DFT results

With r2SCAN+rVV10, we obtain for triclinic C$_{18}$H$_{20}$MnN$_{4}$O$_{8}$ in P-1, no. 2 a specific heat capacity at constant volume c$_{V}$ (T = 298 K) of 1.06 J g⁻¹ K⁻¹.
Calculations on SrAs2O6 in P63/mcm with DFT-r2SCAN yield a specific heat capacity at constant volume c$_{V}$ (T = 298 K) of 0.470 J g⁻¹ K⁻¹.
Calculations on orthorhombic LiMn$_{4}$O$_{8}$ in P2$_{1}$2$_{1}$2$_{1}$, no. 19 with r2SCAN+U yield a specific heat capacity at constant volume c$_{V}$ (T = 298 K) of 0.642 J g⁻¹ K⁻¹.
With DFT-r2SCAN, we obtain for orthorhombic SrCaAl$_{4}$O$_{8}$ in Imm2, no. 44 a specific heat capacity at constant volume c$_{V}$ (T = 298 K) of 0.663 J g⁻¹ K⁻¹.
Calculations on orthorhombic LiSiON in Pca2$_{1}$, no. 29 with DFT-r2SCAN yield a specific heat capacity at constant volume c$_{V}$ (T = 298 K) of 0.934 J g⁻¹ K⁻¹.
With r2SCAN+rVV10, we obtain for orthorhombic LiH$_{2}$F$_{3}$ in Pnma, no. 62 a specific heat capacity at constant volume c$_{V}$ (T = 298 K) of 1.38 J g⁻¹ K⁻¹.
Calculations on CsDyCdSe3 in Cmcm with r2SCAN+rVV10 yield a specific heat capacity at constant volume c$_{V}$ (T = 298 K) of 0.225 J g⁻¹ K⁻¹.
With r2SCAN+rVV10, we obtain for orthorhombic Sr$_{3}$TaAs$_{3}$O in Pnma, no. 62 a specific heat capacity at constant volume c$_{V}$ (T = 298 K) of 0.270 J g⁻¹ K⁻¹.
With DFT-r2SCAN, we obtain for trigonal ordered ZnSe$_{0.5}$S$_{0.5}$ in P3m1, no. 156 a specific heat capacity at constant volume c$_{V}$ (T = 298 K) of 0.383 J g⁻¹ K⁻¹.
Calculations on monoclinic KSbS$_{2}$ in C2/c, no. 15 with r2SCAN+rVV10 yield a specific heat capacity at constant volume c$_{V}$ (T = 298 K) of 0.416 J g⁻¹ K⁻¹.
With DFT-r2SCAN, we obtain for BaMg2(AsO4)2 in R-3 a specific heat capacity at constant volume c$_{V}$ (T = 298 K) of 0.508 J g⁻¹ K⁻¹.
With DFT-r2SCAN, we obtain for CsHIF7 in P-1 a specific heat capacity at constant volume c$_{V}$ (T = 298 K) of 0.501 J g⁻¹ K⁻¹.
Calculations on tetragonal Rb$_{2}$Na$_{4}$Co$_{2}$O$_{5}$ in P4$_{2}$/mnm, no. 136 with r2SCAN+U yield a specific heat capacity at constant volume c$_{V}$ (T = 298 K) of 0.617 J g⁻¹ K⁻¹.
Calculations on orthorhombic NH$_{4}$CsF$_{2}$ in Pnma, no. 62 with DFT-r2SCAN yield a specific heat capacity at constant volume c$_{V}$ (T = 298 K) of 0.572 J g⁻¹ K⁻¹.
With r2SCAN+U, we obtain for monoclinic Y$_{2}$MnPdO$_{6}$ in P2$_{1}$/c, no. 14 a specific heat capacity at constant volume c$_{V}$ (T = 298 K) of 0.456 J g⁻¹ K⁻¹.
Calculations on monoclinic ordered SrSe$_{0.25}$S$_{0.75}$ in C2/m, no. 12 with r2SCAN+rVV10 yield a specific heat capacity at constant volume c$_{V}$ (T = 298 K) of 0.361 J g⁻¹ K⁻¹.
Calculations on Zn3BeO4 in I-42m with DFT-r2SCAN yield a specific heat capacity at constant volume c$_{V}$ (T = 298 K) of 0.542 J g⁻¹ K⁻¹.
With DFT-r2SCAN, we obtain for cubic LaY$_{3}$O$_{6}$ in Ia-3, no. 206 a specific heat capacity at constant volume c$_{V}$ (T = 298 K) of 0.410 J g⁻¹ K⁻¹.
Calculations on tetragonal KBS$_{2}$O$_{8}$ in P4/ncc, no. 130 with DFT-r2SCAN yield a specific heat capacity at constant volume c$_{V}$ (T = 298 K) of 0.736 J g⁻¹ K⁻¹.
With DFT-r2SCAN, we obtain for tetragonal Ca$_{2}$NiN$_{2}$ in I4/mmm, no. 139 a specific heat capacity at constant volume c$_{V}$ (T = 298 K) of 0.612 J g⁻¹ K⁻¹.
Calculations on NaY(PO4)F in C2/m with DFT-r2SCAN yield a specific heat capacity at constant volume c$_{V}$ (T = 298 K) of 0.641 J g⁻¹ K⁻¹.
Calculations on CaLaAsTe in R3m with r2SCAN+rVV10 yield a specific heat capacity at constant volume c$_{V}$ (T = 298 K) of 0.253 J g⁻¹ K⁻¹.
With r2SCAN+U, we obtain for MnHf4(PO4)6 in R-3 a specific heat capacity at constant volume c$_{V}$ (T = 298 K) of 0.428 J g⁻¹ K⁻¹.
With r2SCAN+rVV10, we obtain for orthorhombic K$_{2}$NiVS$_{4}$ in Fddd, no. 70 a specific heat capacity at constant volume c$_{V}$ (T = 298 K) of 0.569 J g⁻¹ K⁻¹.
Calculations on BaAuSF in Cmme with DFT-r2SCAN yield a specific heat capacity at constant volume c$_{V}$ (T = 298 K) of 0.243 J g⁻¹ K⁻¹.
Calculations on trigonal W$_{3}$MoSe$_{2}$S$_{6}$ in P3m1, no. 156 with r2SCAN+rVV10 yield a specific heat capacity at constant volume c$_{V}$ (T = 298 K) of 0.259 J g⁻¹ K⁻¹.
With r2SCAN+rVV10, we obtain for CuSO4 in P21/m a specific heat capacity at constant volume c$_{V}$ (T = 298 K) of 0.620 J g⁻¹ K⁻¹.
Calculations on ZnNi3O7 in R-3 with r2SCAN+U yield a specific heat capacity at constant volume c$_{V}$ (T = 298 K) of 0.524 J g⁻¹ K⁻¹.
Calculations on Ba2Mg(BO3)2 in R-3m with DFT-r2SCAN yield a specific heat capacity at constant volume c$_{V}$ (T = 298 K) of 0.453 J g⁻¹ K⁻¹.
With r2SCAN+rVV10, we obtain for Cs2IrOCl5 in Cmcm a specific heat capacity at constant volume c$_{V}$ (T = 298 K) of 0.317 J g⁻¹ K⁻¹.
With r2SCAN+U, we obtain for PrCu3Fe4O12 in Im-3 a specific heat capacity at constant volume c$_{V}$ (T = 298 K) of 0.510 J g⁻¹ K⁻¹.
Calculations on tetragonal Mg$_{2}$HgZn$_{2}$Se$_{5}$ in I-4m2, no. 119 with r2SCAN+rVV10 yield a specific heat capacity at constant volume c$_{V}$ (T = 298 K) of 0.303 J g⁻¹ K⁻¹.